First-principles data

| Formula | Space group | Case | Theory | Energy quantum of the softest of the three localised sulfur vibrations with the host held fixed [meV] | Second-lowest of the three local vibrational mode energies of S (host atoms fixed) [meV] | Highest vibrational mode energy ħω of S (host atoms fixed) [meV] |
|---|---|---|---|---|---|---|
| orthorhombic ZrSi2 | Cmcm, orthorhombic | S_i diffusion, at rest S takes a site of Si and pushes that atom out, at the highest saddle for diffusion along [100], S next to 4 Si and 3 Zr, host Si displaced off the lattice sites | r²SCAN | 22 | 26 | 29 |